Computed values

formula, case, method, remark, result
In2O3 in the amorphous phase, "In atom (bonded to 6 O; 3.89 Å from the defect) at interstitial H (charge -1; as H on metal; nearest metals In at 2.1 Å, In at 2.2 Å, In at 2.4 Å, In at 2.5 Å and In at 3.2 Å)", HSE06 on r2SCAN geometries, "such values missed their lab check, which had only other elements; a learned potential made the glass; usually not the lowest form at this charge; includes a lasting rearrangement of the glass", ¹¹⁵In quadrupole coupling C_Q (eQV_zz/h) -114 MHz
amorphous In-Ga-Zn oxide (In:Ga:Zn = 5:1:3), "In atom (bonded to 5 O; 3.96 Å from the defect) at interstitial H (charge -1; as H on metal; nearest metals In at 1.8 Å, In at 1.9 Å, Zn at 2.7 Å, Zn at 3.4 Å and In at 3.4 Å)", LAK on r2SCAN geometries, "such values missed their lab check, which had only other elements; a learned potential made the glass; usually not the lowest form at this charge; includes a lasting rearrangement of the glass", ¹¹⁵In quadrupole coupling C_Q (eQV_zz/h) 287 MHz
a-InZnO (In:Zn = 5:1), "In atom (bonded to 5 O and 1 H; to 5 O without the defect; 2.18 Å from the defect) at an O vacancy with one H 2.8 Å away (charge -1; as H on metal; the missing O was bonded to 3 In; the metals nearest to the vacant site are In at 1.5 Å, In at 1.9 Å, In at 2.3 Å, In at 2.8 Å and In at 3.4 Å)", r2SCAN meta-GGA, "such values missed their lab check, which had only other elements; a learned potential made the glass; metals trap two of the electrons, and in HSE06 such forms are almost never as stable as charge +1", ¹¹⁵In quadrupole coupling C_Q (eQV_zz/h) 193 MHz; electric-field-gradient (EFG) asymmetry η 0.70
amorphous In-Ga oxide (In:Ga = 3:1), "In atom (bonded to 5 O; 3.49 Å from the defect) at interstitial H (charge -1; as H on metal; nearest metals Ga at 1.6 Å, In at 2.3 Å, In at 3.0 Å, Ga at 3.4 Å and In at 3.5 Å)", r2SCAN meta-GGA, "such values missed their lab check, which had only other elements; a learned potential made the glass; usually not the lowest form at this charge; includes a lasting rearrangement of the glass", ¹¹⁵In quadrupole coupling C_Q (eQV_zz/h) -251 MHz; electric-field-gradient (EFG) asymmetry η 0.56
amorphous InGaZnO_x (In/Ga/Zn molar ratio 3/1/1), "In atom (bonded to 4 O; to 5 O without the defect; 2.43 Å from the defect) at an O vacancy (charge 0; the missing O was bonded to 4 In; nearest metals In at 1.8 Å, In at 2.1 Å, In at 2.4 Å, In at 2.6 Å and In at 3.8 Å)", HSE06 on r2SCAN geometries, "such values missed their lab check, which had only other elements; a learned potential made the glass", ¹¹⁵In quadrupole coupling C_Q (eQV_zz/h) -341 MHz
a-InGaO (In:Ga = 1:2), "In atom (bonded to 6 O; 3.34 Å from the defect) at an O vacancy (charge +2; the missing O was bonded to 1 In and 2 Ga; nearest metals Ga at 2.1 Å, Ga at 2.2 Å, In at 2.9 Å, In at 3.3 Å and Ga at 3.4 Å)", LAK on r2SCAN geometries, "such values missed their lab check, which had only other elements; a learned potential made the glass", ¹¹⁵In quadrupole coupling C_Q (eQV_zz/h) -283 MHz
a-InZnO (In:Zn = 1:1), "In atom (bonded to 4 O; 2.97 Å from the defect) at an O vacancy holding one H (charge +1; as H on metal; the missing O was bonded to 2 In and 2 Zn; nearest metals Zn at 1.9 Å, In at 2.1 Å, Zn at 2.6 Å, In at 3.0 Å and In at 3.6 Å)", r2SCAN meta-GGA, "such values missed their lab check, which had only other elements; a learned potential made the glass", ¹¹⁵In quadrupole coupling C_Q (eQV_zz/h) -341 MHz; electric-field-gradient (EFG) asymmetry η 0.73
a-InZnO (In:Zn = 1:2), "In atom (bonded to 5 O; to 4 O without the defect; 3.22 Å from the defect) at an O vacancy (charge +2; the missing O was bonded to 1 In and 3 Zn; nearest metals Zn at 1.6 Å, Zn at 2.2 Å, Zn at 2.2 Å, In at 3.2 Å and In at 3.3 Å)", r2SCAN meta-GGA, "such values missed their lab check, which had only other elements; a learned potential made the glass; includes a lasting rearrangement of the glass", ¹¹⁵In quadrupole coupling C_Q (eQV_zz/h) 188 MHz; electric-field-gradient (EFG) asymmetry η 0.38
a-InGaO (In:Ga = 2:1), "In atom (with a share of the trapped electrons; neighbours O at 2.13, 2.19, 2.21 and 2.39 Å; nearest metal Ga at 2.86 Å; 1.9 Å from the defect) at an O vacancy (charge 0; the missing O was bonded to 2 In and 1 Ga; nearest metals Ga at 1.6 Å, In at 1.9 Å, In at 2.6 Å, Ga at 3.1 Å and In at 3.6 Å)", r2SCAN meta-GGA, "such values missed their lab check, which had only other elements; a learned potential made the glass; the sign means little, as η is near 1", ¹¹⁵In quadrupole coupling C_Q (eQV_zz/h) -203 MHz; electric-field-gradient (EFG) asymmetry η 0.94
amorphous InGaZnO_x (In/Ga/Zn molar ratio 1/4/1), "In atom (bonded to 5 O; 3.82 Å from the defect) at an O vacancy (charge +2; the missing O was bonded to 3 Ga; nearest metals Ga at 1.7 Å, Ga at 2.3 Å, Ga at 2.3 Å, Ga at 3.4 Å and Ga at 3.6 Å)", LAK on r2SCAN geometries, "such values missed their lab check, which had only other elements; a learned potential made the glass", ¹¹⁵In quadrupole coupling C_Q (eQV_zz/h) -346 MHz
a-InGaO (In:Ga = 1:1), "In atom (bonded to 6 O at 2.06 to 2.48 Å), undefected host, quenched structure no. 5", r2SCAN meta-GGA, "such values missed their lab check, which had only other elements; a learned potential made the glass", ¹¹⁵In quadrupole coupling C_Q (eQV_zz/h) -148 MHz; electric-field-gradient (EFG) asymmetry η 0.40
amorphous InGaZnO_x (In/Ga/Zn molar ratio 1/1/4), "In atom (bonded to 5 O; 2.55 Å from the defect) at interstitial H (charge +1; as a hydroxyl; nearest metals Zn at 2.4 Å, In at 2.5 Å, Zn at 2.5 Å, In at 2.6 Å and Zn at 2.7 Å)", r2SCAN meta-GGA, "such values missed their lab check, which had only other elements; a learned potential made the glass; includes a lasting rearrangement of the glass", ¹¹⁵In quadrupole coupling C_Q (eQV_zz/h) 204 MHz; electric-field-gradient (EFG) asymmetry η 0.89
amorphous InGaZnO_x (In/Ga/Zn molar ratio 4/1/1), "In atom (bonded to 4 O and 1 H; to 5 O without the defect; 1.86 Å from the defect) at interstitial H (charge -1; as H on metal; nearest metals Zn at 1.6 Å, In at 1.9 Å, Ga at 2.8 Å, In at 2.9 Å and Ga at 3.0 Å)", HSE06 on r2SCAN geometries, "such values missed their lab check, which had only other elements; a learned potential made the glass; usually not the lowest form at this charge; includes a lasting rearrangement of the glass", ¹¹⁵In quadrupole coupling C_Q (eQV_zz/h) -321 MHz
a-InZnO (In:Zn = 2:1), "In atom (bonded to 6 O; 2.71 Å from the defect) at interstitial H (charge -1; as a hydroxyl; nearest metals Zn at 2.4 Å, Zn at 2.6 Å, In at 2.7 Å, In at 2.8 Å and In at 2.8 Å)", HSE06 on r2SCAN geometries, "such values missed their lab check, which had only other elements; a learned potential made the glass; it may ionize in a larger cell; metals trap two of the electrons, and in HSE06 such forms are almost never as stable as charge +1", ¹¹⁵In quadrupole coupling C_Q (eQV_zz/h) 177 MHz
amorphous InGaZnO_x (In/Ga/Zn molar ratio 10/1/1), "In atom (bonded to 6 O at 2.14 to 2.33 Å), undefected host, quenched structure no. 5", r2SCAN meta-GGA, "such values missed their lab check, which had only other elements; a learned potential made the glass", ¹¹⁵In quadrupole coupling C_Q (eQV_zz/h) -136 MHz; electric-field-gradient (EFG) asymmetry η 0.50
amorphous InGaZnO_x (In/Ga/Zn molar ratio 2/3/1), "In atom (bonded to 5 O and 1 H; to 6 O without the defect; 2.23 Å from the defect) at an O vacancy with one H 2.1 Å away (charge -1; as H on metal; the missing O was bonded to 1 In and 2 Ga; the metals nearest to the vacant site are Ga at 1.6 Å, Ga at 1.6 Å, In at 2.3 Å, Ga at 3.5 Å and Ga at 3.8 Å)", r2SCAN meta-GGA, "such values missed their lab check, which had only other elements; a learned potential made the glass; metals trap two of the electrons, and in HSE06 such forms are almost never as stable as charge +1", ¹¹⁵In quadrupole coupling C_Q (eQV_zz/h) 151 MHz; electric-field-gradient (EFG) asymmetry η 0.50
amorphous InGaZnO_x (In/Ga/Zn molar ratio 5/1/6), "In atom (bonded to 5 O; 2.70 Å from the defect) at interstitial H (charge -1; as a hydroxyl; nearest metals Zn at 2.4 Å, Zn at 2.4 Å, In at 2.6 Å, In at 2.7 Å and Ga at 3.1 Å)", LAK on r2SCAN geometries, "such values missed their lab check, which had only other elements; a learned potential made the glass; it may ionize in a larger cell; metals trap two of the electrons, and in HSE06 such forms are almost never as stable as charge +1; the sign means little, as η is near 1", ¹¹⁵In quadrupole coupling C_Q (eQV_zz/h) -252 MHz
amorphous InGaZnO_x (In/Ga/Zn molar ratio 1/1/2), "In atom (bonded to 6 O; 2.82 Å from the defect) at interstitial H (charge +1; as a hydroxyl; nearest metals In at 2.7 Å, In at 2.8 Å, Zn at 2.9 Å, Zn at 2.9 Å and Ga at 3.1 Å)", LAK on r2SCAN geometries, "such values missed their lab check, which had only other elements; a learned potential made the glass", ¹¹⁵In quadrupole coupling C_Q (eQV_zz/h) 222 MHz
amorphous In-Ga-Zn oxide (In:Ga:Zn = 2:1:1), "In atom (bonded to 6 O; 3.20 Å from the defect) at interstitial H (charge +1; as a hydroxyl; nearest metals In at 2.5 Å, In at 2.5 Å, Ga at 2.5 Å, Ga at 2.5 Å and In at 2.9 Å)", r2SCAN meta-GGA, "such values missed their lab check, which had only other elements; a learned potential made the glass; the sign means little, as η is near 1", ¹¹⁵In quadrupole coupling C_Q (eQV_zz/h) 197 MHz; electric-field-gradient (EFG) asymmetry η 0.97
amorphous In-Zn oxide (In:Zn = 1:5), "In atom (bonded to 6 O; 3.20 Å from the defect) at interstitial H (charge +1; as a hydroxyl; nearest metals Zn at 2.3 Å, Zn at 2.4 Å, Zn at 2.5 Å, Zn at 2.6 Å and Zn at 3.1 Å)", HSE06 on r2SCAN geometries, "such values missed their lab check, which had only other elements; a learned potential made the glass", ¹¹⁵In quadrupole coupling C_Q (eQV_zz/h) -256 MHz
amorphous InGaZnO_x (In/Ga/Zn molar ratio 4/2/3), "In atom (bonded to 5 O; to 6 O without the defect; 2.16 Å from the defect) at an O vacancy with one H 3.5 Å away (charge -1; as H on metal; the missing O was bonded to 3 In and 1 Zn; the metals nearest to the vacant site are In at 1.9 Å, In at 2.2 Å, In at 2.2 Å, In at 2.4 Å and Zn at 2.9 Å)", LAK on r2SCAN geometries, "such values missed their lab check, which had only other elements; a learned potential made the glass; it may ionize in a larger cell; metals trap two of the electrons, and in HSE06 such forms are almost never as stable as charge +1", ¹¹⁵In quadrupole coupling C_Q (eQV_zz/h) -341 MHz
amorphous InGaZnO_x (In/Ga/Zn molar ratio 1/3/2), "In atom (bonded to 6 O at 2.09 to 2.47 Å), undefected host, quenched structure no. 6", HSE06 on r2SCAN geometries, "such values missed their lab check, which had only other elements; a learned potential made the glass", ¹¹⁵In quadrupole coupling C_Q (eQV_zz/h) 266 MHz
amorphous InGaZnO_x (In/Ga/Zn molar ratio 2/1/3), "In atom (bonded to 5 O and 1 H; to 5 O without the defect; 1.85 Å from the defect) at interstitial H (charge -1; as H on metal; nearest metals Zn at 1.6 Å, In at 1.9 Å, In at 3.1 Å, In at 3.3 Å and Zn at 3.5 Å)", LAK on r2SCAN geometries, "such values missed their lab check, which had only other elements; a learned potential made the glass; usually not the lowest form at this charge", ¹¹⁵In quadrupole coupling C_Q (eQV_zz/h) -191 MHz
"InGaZnO4 (amorphous, low density, 4.75 g/cm³)", "In atom (bonded to 4 O and 1 H; to 5 O without the defect; 2.12 Å from the defect) at an O vacancy holding one H (charge +1; as H on metal; the missing O was bonded to 2 In and 1 Ga; nearest metals Ga at 1.7 Å, In at 2.2 Å, In at 2.3 Å, Ga at 3.0 Å and Zn at 3.1 Å)", r2SCAN meta-GGA, "such values missed their lab check, which had only other elements; a learned potential made the glass", ¹¹⁵In quadrupole coupling C_Q (eQV_zz/h) 235 MHz; electric-field-gradient (EFG) asymmetry η 0.69
amorphous In-Ga-Zn oxide (In:Ga:Zn = 1:2:1), "In atom (bonded to 6 O; 3.34 Å from the defect) at interstitial H (charge -1; as H on metal; nearest metals Zn at 1.6 Å, Zn at 1.8 Å, Zn at 2.9 Å, In at 3.3 Å and Ga at 3.5 Å)", HSE06 on r2SCAN geometries, "such values missed their lab check, which had only other elements; a learned potential made the glass; usually not the lowest form at this charge; includes a lasting rearrangement of the glass", ¹¹⁵In quadrupole coupling C_Q (eQV_zz/h) -296 MHz